{"compound": "MoSSe", "space_group": "P-6m2", "method": "HSE06@PBE", "theoretical minimum direct band gap [eV]": 1.425}
{"compound": "alpha-tungsten(VI) oxide", "space_group": "P4/nmm", "system": "uniaxial [110] strain of +3%", "method": "HSE06@PBE", "theoretical minimum direct band gap [eV]": 2.143, "measured": "unstrained WO3 (P21/c): smallest direct gap 3.5 eV (direct optical gap, photoelectrochemical)"}